DFT results

Within PBE+D3(BJ), neutral Bi on the Br site (BiBr) in Sb2BiBrI2 (space group No. 4) (36-atom cell) is found to have a mean outward shift of the defect site's first shell of neighbours of -0.128 Å and a largest shift of a host atom of 0.608 Å.

Within r2SCAN, a neutral Ba vacancy in orthorhombic BaBr2 (space group Pnma) (24-atom cell) is found to have a mean outward shift of the defect site's first shell of neighbours of -0.098 Å and a largest shift of a host atom of 1.770 Å.

A neutral Si vacancy defect (VSi) (site 6 of 7) in GeSi11 (space group No. 25) (24-atom cell) was studied in r2SCAN, where its mean outward shift of the defect site's first shell of neighbours equals -0.091 Å and its largest shift of a host atom equals 0.216 Å.

Within PBEsol, a neutral In vacancy defect (VIn) in InGaN2 (space group No. 115) (32-atom cell) is found to have a mean outward shift of the defect site's first shell of neighbours of 0.122 Å and a largest shift of a host atom of 0.143 Å.

A neutral Al vacancy in alpha-LiAlO2 (space group R-3m) (52-atom cell) was studied in PBEsol, where its mean outward shift of the defect site's first shell of neighbours equals 0.119 Å and its largest shift of a host atom equals 0.123 Å.

Within PBE, a neutral C vacancy defect (VC) in AlWCN (space group No. 156) (36-atom cell) is found to have a mean outward shift of the defect site's first shell of neighbours of -0.160 Å and a largest shift of a host atom of 0.208 Å.

Within PBE, a neutral Al vacancy defect (VAl) (next to 2 As and 2 P) in Al3PAs2 (space group No. 44) (30-atom cell) is found to have a mean outward shift of the defect site's first shell of neighbours of -0.063 Å and a largest shift of a host atom of 0.096 Å.

Within PBE+D3(BJ), neutral In on the S site (InS) (site 2 of 3) in In2Ga6Se5S3 (space group No. 156) (48-atom cell) is found to have a mean outward shift of the defect site's first shell of neighbours of 0.255 Å and a largest shift of a host atom of 0.303 Å.

Neutral Se on the W site (SeW) (site 1 of 2) in NbW2MoSe8 (space group No. 25) (24-atom cell) was studied in PBE+D3(BJ), where its mean outward shift of the defect site's first shell of neighbours equals 0.121 Å and its largest shift of a host atom equals 0.188 Å.

Within r2SCAN, a neutral Si vacancy defect (VSi) (site 2 of 7) in HfSi7C8 (space group No. 6) (32-atom cell) (remark: doubtful: the cell, or its vacuum, may be too small for this result) is found to have a mean outward shift of the defect site's first shell of neighbours of 0.239 Å and a largest shift of a host atom of 1.149 Å.

Within rev-vdW-DF2, a neutral W vacancy defect (VW) (next to 5 Se and 1 Te) in WSeTe (space group No. 6) (24-atom cell) is found to have a mean outward shift of the defect site's first shell of neighbours of 0.025 Å and a largest shift of a host atom of 0.553 Å.

Within PBEsol, a neutral Zn vacancy in CaZn2Sb2 (space group P-3m1) (30-atom cell) is found to have a mean outward shift of the defect site's first shell of neighbours of -0.117 Å and a largest shift of a host atom of 0.172 Å.